Calculated properties

Si substituting for Co at the Σ9 (221)[1-10] symmetric tilt grain boundary in fluorite CoSi2, one antisite atom per 1.27 nm² / RPBE (remark: not checked against measurements) / min E_seg vs. substitutional solute in bulk CoSi₂ (E_seg < 0: segregation favored) -0.21 eV